DFT-HSE06 predicts that Va_Si–C_Si in 4H-SiC (hk configuration on the Si sublattice, M = 2 μB (q = 0) and 3 μB (q = -1), metastable geometry in the 0 charge state) (remark: may be a broken-symmetry spin state; the spin is unsure) has an acceptor ionization energy (-/0) of 1.31 eV and an E_c − ε(-/0) of 1.83 eV.

transition-state theory on rev-vdW-DF2//r2SCAN+rVV10 gives the reaction SnCl4(g) + H* → SnCl3* + HCl(g) (exchange with a surface group; the two bonds swap partners) at a surface Sn atom next to Ge on H-covered Ge(001)-2×1 (2.56 nm² cell) (remark: not checked against measurements) a log10 r (r in s⁻¹ per free site), from the gas phase at 1 Torr and 300 °C of -3.3, a log10 r (r in s⁻¹ per free site), from the gas phase at 1 Torr and 400 °C of -2.5, a log10 r (r in s⁻¹ per free site), from the gas phase at 1 Torr and 500 °C of -1.8, a log10 of the surface reaction rate constant in s⁻¹, starting from the adsorbed state, at 300 °C of 5.3, a log10 of the surface reaction rate constant in s⁻¹, starting from the adsorbed state, at 400 °C of 6.5 and a log10 of the surface reaction rate constant in s⁻¹, starting from the adsorbed state, at 500 °C of 7.4.

DD-RSH-CAM gives Sr_Ge in Ge4Se3S [P-1] (ordered alloy, Wyckoff position 2i with 1 S and 2 Se neighbors at an average distance of 2.53 Å) a minimum Sr–S interatomic distance in charge state 0 of 2.97 Å and a Sr dopant offset from the lattice site at q = 0 of 0.53 Å.

DFT-HSE06 gives an added F atom (bonded to 1 Si at 1.61 Å; 0.3 Å into the amorphous SiO2 from the interface) at a Si dangling bond (backed by two Si and one Ge) with added F (charge 0; 0.3 Å into the Si0.75Ge0.25 from the interface) in a stack of SiO2/strained-Si0.75Ge0.25(110) (in-plane lattice constant of Si) (remark: one small model of the interface) a F IAO charge (ground state) of -0.54 e.

one-shot HSE06 on r2SCAN+rVV10 orbitals and geometries predicts that a substrate-free Hf0.5Zr0.5O2 film with a thickness of 6 cation layers, cut parallel to the (100) plane of the polar Pca21 crystal (1 H2O adsorbed for every 26 Å² of each face, alternately stacked Hf and Zr planes, polar direction parallel to c) (remark: the same calculation in r2SCAN+rVV10 missed its lab check; the bare film is only metastable) has a ΔE per adsorbed H2O with respect to the clean film (negative when adsorption is favored) of -1.683 eV.

r2SCAN on r2SCAN+rVV10 geometries predicts that one triplet O2 molecule in amorphous SiOₓ with x = 1.5 (modelled as Si44O66) (remark: not checked against measurements; the glass is a bond-switching model; the search can miss sites where the gas takes an electron or reacts) has a solution energy at the most stable site (relative to the free gas, negative if bound, median of 5 cells) of -0.09 eV.

DFT-r2SCAN predicts that an In atom (bonded to 5 O; 3.27 Å from the defect) at an O vacancy holding one H (charge -1; as H on metal; the missing O was bonded to 3 Ga; nearest metals Ga at 1.6 Å, Ga at 1.7 Å, Ga at 2.1 Å, Ga at 3.4 Å and Ga at 3.5 Å) in amorphous oxide with a metal composition of In:Ga:Zn = 1:4:1 (remark: such values missed their lab check, which had only other elements; a learned potential made the glass; metals trap two of the electrons, and in HSE06 such forms are almost never as stable as charge +1) has a nuclear quadrupole interaction constant C_Q(¹¹⁵In) of -309 MHz and an asymmetry η_Q of the quadrupole coupling tensor of 0.59.

DFT-r2SCAN gives Mn on Ti's site in tetragonal PbTiO3 [P4mm] an on-site magnetic moment of Mn in the -1 charge state, integrated over the PAW sphere of 3.61 Bohr magnetons and an on-site magnetic moment of Mn in the -2 charge state, integrated over the PAW sphere of 4.39 Bohr magnetons.

rev-vdW-DF2//r2SCAN+rVV10 gives GeH4 adsorbed on fluorinated rutile SnO2(110), with 4.7 terminal F and 4.7 bridging F per nm² (coverage 0.78 per nm², intact) (remark: not checked against measurements; depends on the slab's thickness; at best metastable, as a reacted form is lower in r2SCAN+rVV10) an adsorbate binding energy E_b (more negative = stronger binding) of -0.19 eV.

r2SCAN-D4//ωB97X-D3(BJ) predicts that the gas-phase dissociative electron attachment e⁻ + VPhCl3 → VPhCl2 + Cl⁻ (remark: not checked against measurements) has a minimum energy thermochemically required for the reaction at 0 K of 0.18 eV.

ωB97X-D3(BJ) gives the gas-phase reaction Hf(MeCp)2(CH3)2 + cyclo[NHSiH2NHSiH2] → Hf(NHSiH2NHSiH2CH3)(MeCp)2(CH3) (second reactant: a molecular model of a silazane ring of two Si; surface modeled: silicon nitride) a Hirshfeld (stockholder) charge of hafnium in the product of 0.55 e and a Hirshfeld (stockholder) charge on the silicon atom at the site of reaction in the product of 0.36 e.

r2SCAN+rVV10 gives In_P in free-standing monolayer phosphorene (remark: such values missed their lab check) an acceptor ionization energy (-/0) of 1.22 eV, an E_c − ε(-/0) of -0.18 eV and a CTL (0/-1) w.r.t. vacuum of -3.98 eV.

r2SCAN on r2SCAN+rVV10 geometries predicts that a surface F atom (bonded to Hf; 0.5 Å below the adsorbate-free surface's top heavy atom) beside intact adsorbed SiHMe3 on monoclinic HfO2(-111) fluorinated to 18.3 F atoms/nm² (coverage 0.76 × 10¹⁴ cm⁻²) (remark: the surface is metastable, as it has a lower form; a bond of the surface opens) has a F Bader charge (ground state) of -0.68 e and a Bader charge of F with the core hole (hole charge included) of 0.04 e.

binary-encounter-Bethe (BEB) theory on G0W0 levels//ωB97X-D3(BJ) predicts that gaseous ZnCp (name: (cyclopentadienyl)zinc) (remark: not checked against measurements) has an electron-impact TICS at 50 eV of 14.4 Å², an electron-impact TICS at 70 eV of 15.1 Å², an electron-impact TICS at 100 eV of 14.8 Å², an electron-impact TICS at 200 eV of 12.1 Å², an electron-impact TICS at 500 eV of 7.43 Å² and an electron-impact TICS at 1000 eV of 4.65 Å².

r2SCAN+SOC predicts that monoclinic CoGe [C2/m] (remark: not checked against measurements) has a ballistic conductance per unit area across the (111) plane of 0.797 ×10¹⁵ S/m² and a direction-averaged specific Sharvin conductance of 0.622 ×10¹⁵ S/m².

r2SCAN+rVV10 predicts that the band of the wag of NH2 bonded to Hf and Si (one mode per cell) at the reacting site before the step N-Hf(NH2)(NMe2)2* + NH3 → N-Hf(NH2)2(NMe2)* + HNMe2 (earlier: Hf(NMe2)4 binds at N-H and loses NMe2 as HNMe2, then NH3 replaces the grafted group's NMe2 with NH2, releasing HNMe2) on β-Si3N4(0001) with NH2 and NH coverages of 6.0 and 6.0 nm⁻² (1.5 nm² surface cell) (remark: not checked against measurements) has an I_IR per cell (E ⊥ surface) of 25 km/mol.